| crystal | symmetry | theory | total magnetic moment per atom [μ_B/atom] |
|---|---|---|---|
| IrAgAsO6 | P-31c | r2SCAN | 0.0 |
| WAc2NaO6 | R-3 | r²SCAN+U | 0.1 |
| RhCoLa3 | P2_1/m | r2SCAN | 0.3 |
| V3Na2O7 | P-3 | r²SCAN+U | 0.2 |
| NaEuAs2O7 | C2 | r2SCAN | 0.5 |
| BiCuPd14 | Amm2 | r2SCAN | 0.2 |
| CsNpTe2 | R-3m | r²SCAN+rVV10 | 1.0 |
| Ba2GdO4 | I4/mmm | r2SCAN | 0.9 |
| MnGaSe3 | Pnma | r2SCAN | 0.8 |
| Al2EuCl8 | P2/c | r²SCAN+rVV10 | 0.6 |
| TcLiF6 | Fm-3m | r2SCAN | 0.2 |
| CuBa2 | C2/m | r2SCAN | 0.1 |
| BiPd14Mn | P4/mmm | r2SCAN | 0.4 |
| TiNp3Rb3S8 | R-3m | r²SCAN+rVV10 | 0.0 |
| Ag2Pt3Pd | P-3m1 | r2SCAN | 0.1 |
| ScAg2O4 | C2/c | r2SCAN | 0.0 |
| C4H9Br3FMnN | P2_1 | r²SCAN+rVV10 | 0.0 |
| Ni3Pt2 | Fdd2 | r2SCAN | 0.6 |
| NpUO5 | C2/c | r²SCAN+U | 0.0 |
| InCu2K3F9 | C2/m | r2SCAN | 0.1 |
| Y5In | P4/mmm | r2SCAN | 0.0 |
| Cs2YZn3F12 | R-3m | r2SCAN | 0.0 |
| C8H8CoN4O2S2 | P2_1/c | r²SCAN+rVV10 | 0.0 |
| PuSrNa2F8 | I-4m2 | r²SCAN+U | 0.3 |
| C13H9CoNO5 | C2/c | r²SCAN+rVV10 | 0.1 |
| Ga6FeLa2 | Fm-3m | r2SCAN | 0.3 |
| L21 GaVFe2 | - | r2SCAN | 0.0 |
| Yb2Pd(BO3)2 | P-1 | r2SCAN | 0.0 |
| OsCu2KBr8 | P-1 | r²SCAN+rVV10 | 0.0 |
| CuYEuSeS2 | Cmcm | r2SCAN | 1.2 |
| NbCs3Br7 | Cm | r²SCAN+rVV10 | 0.1 |
| La2Ni3PtGa4 | P-4m2 | r2SCAN | 0.0 |